Crystal, Symmetry, Case, Method, Volume [Å³ per atom]
Mg14AgSb, P-6m2, -, PBEsol, 22
InGa2AlO6, Cm, +0.75% biaxial strain in the (010) plane, PBEsol, 11